Simulation summary

PBEsol with spin–orbit coupling run on Sc4AsTe3 (Cmmm) finished: ħω_p,a = 2.7 eV, plasma frequency along the b axis = 3.2 eV, ħω_p,c = 3.5 eV
r2SCAN run on SrAl4 (I4/mmm) finished: Drude plasma energy = 4.4 eV, root mean square electron velocity on the Fermi surface = 0.83 ×10⁶ m/s, total density of states at EF (spin up + spin down) = 0.24 per eV per atom, λ = 0.35, λtr = 0.38, phonon energy at which the cumulative transport electron-phonon coupling reaches half its total = 14 meV
r2SCAN run on BaAg (Pnma) finished: Drude plasma energy = 2.6 eV, root mean square electron velocity on the Fermi surface = 0.37 ×10⁶ m/s, total density of states at EF (spin up + spin down) = 0.67 per eV per atom, λ = 0.30, λtr = 0.29, phonon energy at which the cumulative transport electron-phonon coupling reaches half its total = 7.0 meV
r2SCAN run on Ti2NbC (C2/m) finished: Drude plasma energy = 4.2 eV, root mean square electron velocity on the Fermi surface = 0.35 ×10⁶ m/s, logarithmic average phonon frequency ω_log = 16 meV, root-mean-square phonon energy ħω_2 weighted by electron–phonon coupling = 25 meV, EPC constant λ × second moment of the phonon energy ⟨ω²⟩ = 410 meV², phonon energy ħω where cumulative λ(ω) reaches λ/2 = 15 meV
r2SCAN run on MgNb2B6 (P6/mmm) finished: ħω_p,a = 4.9 eV, ħω_p,c = 3.5 eV
r2SCAN run on CaHgSn (P6_3mc) finished: Drude plasma energy = 1.6 eV, root mean square electron velocity on the Fermi surface = 0.44 ×10⁶ m/s, total density of states at EF (spin up + spin down) = 0.13 per eV per atom, λ = 0.18, λtr = 0.20, phonon energy at which the cumulative transport electron-phonon coupling reaches half its total = 8.1 meV
PBEsol run on EuAu2Al2 (P4/nmm) finished: plasma energy ħω_p per spin = 2.7 eV, density of states at the Fermi level per spin = 0.35 per eV per atom, λe-ph (spin-up and spin-down carriers, each) = 0.35, λtr (each spin) = 0.37
r2SCAN run on NdAg2Si2 (I4/mmm) finished: Drude plasma energy = 4.4 eV, root mean square electron velocity on the Fermi surface = 0.82 ×10⁶ m/s, logarithmic average phonon frequency ω_log = 18 meV, root-mean-square phonon energy ħω_2 weighted by electron–phonon coupling = 24 meV, EPC constant λ × second moment of the phonon energy ⟨ω²⟩ = 120 meV², phonon energy ħω where cumulative λ(ω) reaches λ/2 = 14 meV
PBEsol with spin–orbit coupling run on TaNbMn2 (P4/mmm) finished: Drude plasma energy = 4.5 eV, root mean square electron velocity on the Fermi surface = 0.62 ×10⁶ m/s, logarithmic average phonon frequency ω_log = 25 meV, root-mean-square phonon energy ħω_2 weighted by electron–phonon coupling = 28 meV, EPC constant λ × second moment of the phonon energy ⟨ω²⟩ = 110 meV², phonon energy ħω where cumulative λ(ω) reaches λ/2 = 30 meV
r2SCAN run on NiAs-type CuSn finished: Drude plasma energy = 8.3 eV, root mean square electron velocity on the Fermi surface = 1.25 ×10⁶ m/s, total density of states at EF (spin up + spin down) = 0.31 per eV per atom, λ = 0.35, λtr = 0.35, phonon energy at which the cumulative transport electron-phonon coupling reaches half its total = 12 meV
r2SCAN run on β-nickel monoaluminide finished: Drude plasma energy = 7.3 eV, root mean square electron velocity on the Fermi surface = 0.78 ×10⁶ m/s, total density of states at EF (spin up + spin down) = 0.39 per eV per atom, λ = 0.27, λtr = 0.32, phonon energy at which the cumulative transport electron-phonon coupling reaches half its total = 19 meV
r2SCAN run on LaRh2P2 (P4/nmm) finished: Drude plasma energy = 3.3 eV, root mean square electron velocity on the Fermi surface = 0.38 ×10⁶ m/s, total density of states at EF (spin up + spin down) = 0.50 per eV per atom, λ = 0.48, λtr = 0.52, phonon energy at which the cumulative transport electron-phonon coupling reaches half its total = 18 meV
r2SCAN run on HoRuSi (Pnma) finished: Drude plasma energy = 3.0 eV, root mean square electron velocity on the Fermi surface = 0.28 ×10⁶ m/s, total density of states at EF (spin up + spin down) = 0.77 per eV per atom, λ = 0.56, λtr = 0.56, phonon energy at which the cumulative transport electron-phonon coupling reaches half its total = 16 meV
r2SCAN run on TiPd5Ge (P4/mmm) finished: Drude plasma energy = 2.7 eV, root mean square electron velocity on the Fermi surface = 0.37 ×10⁶ m/s, total density of states at EF (spin up + spin down) = 0.31 per eV per atom, λ = 0.13, λtr = 0.16, phonon energy at which the cumulative transport electron-phonon coupling reaches half its total = 18 meV
r2SCAN run on tricopper silicide (Cu3Si) (Pmmn) finished: Drude plasma energy = 7.2 eV, root mean square electron velocity on the Fermi surface = 0.96 ×10⁶ m/s, total density of states at EF (spin up + spin down) = 0.25 per eV per atom, λ = 0.26, λtr = 0.29, phonon energy at which the cumulative transport electron-phonon coupling reaches half its total = 18 meV
PBEsol with spin–orbit coupling run on W2C (P-31m) finished: Drude plasma energy = 4.5 eV, root mean square electron velocity on the Fermi surface = 0.41 ×10⁶ m/s, logarithmic average phonon frequency ω_log = 17 meV, root-mean-square phonon energy ħω_2 weighted by electron–phonon coupling = 32 meV, EPC constant λ × second moment of the phonon energy ⟨ω²⟩ = 940 meV², phonon energy ħω where cumulative λ(ω) reaches λ/2 = 15 meV